First-principles data

Sb at the Mo(110)/TiN(111) coincidence interface with Ti-terminated TiN, interfacial solute density of one atom per 0.98 nm², 14:13 surface cells in coincidence at 0.8°, TiN side strained by 0.2% and -2.7% | r2SCAN (remark: not checked against measurements; an idealized interface, with no sites tried inside the TiN) | free-surface segregation energy of a solute from a substitutional site in bulk Mo to the TiN fracture surface (negative if bound): -2.71 eV